{"formula": "orthorhombic B2TaV", "sg": "Pmc21", "xc": "r²SCAN", "atomic volume [Å^3/atom]": 10.2}
{"formula": "Ca3WO6", "sg": "P21/c", "xc": "r²SCAN", "net spin moment [μB/atom]": 0.00}
{"formula": "trigonal LaSbTe2Th2", "sg": "P-3m1", "xc": "r²SCAN+rVV10", "bulk modulus B0 [GPa]": 76}
{"formula": "monoclinic GeO5Sc2 (023)", "sg": "C2/c", "xc": "r²SCAN", "E_surf [J m⁻²]": 1.17}
{"formula": "orthorhombic Al2InSb3", "sg": "Cmc21", "xc": "HSE06", "calculated minimum direct band gap [eV]": 1.32}
{"formula": "tetragonal Be8Ge7P16Ru", "sg": "P-4", "xc": "r²SCANh", "net spin moment [μB/atom]": 0.00}
{"formula": "high-barium disilicate", "xc": "r²SCAN", "net spin moment [μB/atom]": 0.00}
{"formula": "B5C6N5", "sg": "Cm", "xc": "HSE06 with spin-orbit coupling", "calculated bandgap [eV]": 0.00}
{"formula": "tetragonal Cs2Te2Zn", "sg": "P42/mcm", "xc": "r²SCAN+rVV10", "bulk modulus B0 [GPa]": 16}
{"formula": "tetragonal AlFe3Si2", "sg": "P4/mmm", "xc": "r²SCAN", "crystallographic density Dx [g/cm³]": 6.43, "E_coh per atom [eV per atom]": 4.75, "Fermi-level density of states [per eV per atom]": 0.234}
{"formula": "high-temperature La2O6W", "case": "Cd incorporated on the La sublattice", "xc": "the study of a defect (r²SCAN, against HSE06's band edges)", "defect formation enthalpy at mid-gap EF under the growth conditions most favourable to the defect [eV]": 0.30}
{"formula": "triclinic GdGe14NaO48Ti16", "sg": "P1", "xc": "r²SCAN+U+rVV10", "crystallographic density Dx [g/cm³]": 4.25, "energy relative to competing phases [meV per atom]": 129}